DFT results

[LAK on r2SCAN geometries] amorphous In-Zn oxide (In:Zn = 2:1), In atom (bonded to 5 O; 3.74 Å from the defect) at an O vacancy holding two H (charge 0; as two H on metals; the missing O was bonded to 1 In and 2 Zn; nearest metals Zn at 2.0 Å, In at 2.1 Å, Zn at 2.3 Å, In at 3.4 Å and In at 3.4 Å) (remark: such values missed their lab check, which had only other elements; a learned potential made the glass): C_Q(¹¹⁵In) = -251 MHz
[r2SCAN with semicore states] amorphous In-Ga-Zn oxide (In:Ga:Zn = 3:2:1), In atom (bonded to 6 O at 2.06 to 2.51 Å), defect-free, quenched sample 5 (remark: such values missed their lab check, which had only other elements; a learned potential made the glass): C_Q(¹¹⁵In) = -235 MHz